| Crystal | Symmetry | Functional | Bandgap calculated using HSE06 with SOC [eV] | Signed inversion gap at the HSE06 level (positive if normal, negative if inverted) [eV] |
|---|---|---|---|---|
| Rb2NiCl6 | I4/mmm | HSE06 with spin-orbit coupling | 0.98 | 1.08 |